Computed values

NbMoCr2Al2C2 (P3m1), neutral C vacancy (next to 3 Cr and 3 Mo), 32-atom cell, from the pure elements by LDA → formation energy 1.00 eV
CSiO4 (P321) by GGA-PBE (remark: doubtful) → average electron effective mass 0.77 m_0
WTeS (C2/m), 2D sheet, layer number N = 1 by PBE+D3(BJ) → average electron effective mass 0.60 m_0
Al4P3Sb (R3m), Ge substituting for P (site 1 of 3), 1 in 12 by GGA-PBEsol → unit cell dimension a 3.971 Å, c-axis length 39.69 Å, average distance from the dopant site to its 4 nearest neighbors 2.401 Å, relative change in volume per atom 0.718 %
K₂TaNbO₆ (P4/mmm), neutral O vacancy (next to 2 Ta), relative to the pure elements, supercell of 30 atoms by SevenNet-0 (machine-learned potential) → formation energy 5.05 eV
LaThW2B8 (Amm2) by PET-MAD-S 1.6 (machine-learned potential) → modulus of rigidity (Hill average) 175.4 GPa, Young's modulus (Voigt–Reuss–Hill average) 407.7 GPa, ω_max(Γ) of the simulation cell 840.1 cm^-1, mixing enthalpy with respect to Cmmm ThWB₄ and Cmmm LaWB₄ -5.093 meV/atom, isotropic Poisson ratio (VRH) 0.162, polycrystalline longitudinal sound velocity 6.557 km/s
GaAlN2 (P3m1), neutral N vacancy (next to 4 Ga), 32-atom cell by GGA-PBE (remark: doubtful) → M_tot per cell 0.185 μB, maximum atom-resolved spin moment 0.026 μB
Ru₃Co₄ (C2/m) by LDA → volume per atom 11.2 Å³ per atom
Ta₂SiC (P4/mmm) by TPSS → electronic density of states near the Fermi level (within about 0.4 eV) 0.458 states/eV per atom
Hf₂Ti₄C₃N₃ (Cm), neutral Hf vacancy (next to 2 C and 4 N), relative to the pure elements, supercell of 36 atoms by GGA-PBEsol → formation energy 5.48 eV
HfZr₃O₈ (I4̄2m) by SevenNet-0 (machine-learned potential) → volume per atom 11.6 Å³ per atom
In₂Ga₂SSe₃ (P3m1) by PBE+D3(BJ) → unit cell dimension a 3.849 Å, c-axis length 16.27 Å
SnSSe (P3m1) by r2SCAN+D3(BJ) → calculated lowest direct bandgap 1.202 eV
marcasite-type ruthenium ditelluride by HSE06@PBE → calculated lowest direct bandgap 1.692 eV
HfSnO4 (Cmmm), (010) surface, 3.5 Å film by GGA-PBEsol (remark: doubtful: it includes the strain energy of another functional's geometry) → specific surface energy 2.11 J m-2
Ta₂HfNbCo₆Ga₂ (P3m1) by r²SCAN (remark: doubtful: it includes the strain energy of another functional's geometry) → ΔEf -0.21 eV/atom